DFT-PBE run on Nb₂IrB₂ in P4/mnc finished: crystallographic density Dx = 11.00 g/cm3, signed distance to the hull of all other phases (positive above) = 74 meV per atom, crystal binding energy relative to isolated atoms = 7.44 eV atom⁻¹, Fermi-level density of states = 0.67 per eV per atom